Simulation summary

rev-vdW-DF2//r²SCAN+rVV10 run on methylated amorphous SiO2 (a model of SiOCH), with 2.8 Si-CH3 and 1.4 OH per nm², carrying the product of O-H* + MoF6 → O-MoF5* + HF, reaction MoF5* + H2 → MoHF4* + HF, 1.45 nm² cell (remark: not checked against measurements; one patch of a glass that a learned potential made; the slab may have a lower form) finished: activation barrier from the adsorbed state = 1.61 eV, TS energy relative to separated reactants = 1.50 eV, ΔE_rxn (separated reactants → adsorbed products) = 0.89 eV, overall energy change of reaction from isolated reactants to isolated products = 1.36 eV, energy required to desorb the gaseous product = 0.47 eV